Within LAK on r2SCAN geometries, an O atom (bonded to 1 Ga and 2 Zn; 3.08 Å from the defect) at an O vacancy holding one H (charge -1; as H on metal; the missing O was bonded to 3 In; nearest metals In at 1.9 Å, In at 1.9 Å, In at 2.0 Å, Zn at 2.9 Å and Ga at 3.5 Å) in amorphous InGaZnO4 cooled from the melt at 3 K/ps (remark: such values missed their lab check; a learned potential made the glass; metals trap two of the electrons, and in HSE06 such forms are almost never as stable as charge +1; includes a lasting rearrangement of the glass) is found to have a ¹⁷O quadrupolar coupling constant C_Q of 4.66 MHz.